| crystal | system | theory | remark | ⟨d⟩ of the stretching bonds [angstrom] |
|---|---|---|---|---|
| (101)-oriented alpha-cristobalite SiO2 with 4.9 Q3 Si-OH surface sites per nm² | band of the Si-O stretch of OH bonded to Si (mixed with the bend of OH bonded to Si; motion of the slab's own bonds; the lower in wavenumber of 2 such; one mode per cell) at the reacting site after the step O-SiMe3* + SiH2Cl2 → O-SiH2Cl* + SiMe3Cl (earlier: SiMe3(NMe2) binds at O-H and loses NMe2 as HNMe2), 1.6 nm² cell | DFT (PBEsol) | the product may have lower forms | 1.637 |